DFT results

According to HSE06 (relaxed in HSE06), Cl on O's site in amorphous InGaZnO4 of low density (4.75 g/cm³) (remark: a learned potential made the glass; not checked against measurements; some of its traps are shallow in r2SCAN, and may ionise in a larger cell) has a standard deviation over sites of the transition level (+1/-1) of 0.21 eV. At the B2GP-PLYP-D3(BJ)//ωB97X-D3(BJ) level, dissociative ionization of gas-phase Se(CF3)Cl by electron impact to give Se(CF3)⁺ + Cl + 2e⁻ (remark: not checked against measurements) shows a thermochemical threshold energy at 0 K of 12.43 eV.